Calculated properties

Ti2MoRu (space group P4/mmm), C_{i}^{0} center, 32-atom host supercell
functional: DFT (PBEsol)
mean density of states in a window of roughly ±0.4 eV centred on EF: 0.747 states/eV per atom

MgAg2AsS4 (space group I-4), V_{As}^{0} center, 32-atom host supercell
functional: r2SCAN meta-GGA
mean density of states in a window of roughly ±0.4 eV centred on EF: 0.286 states/eV per atom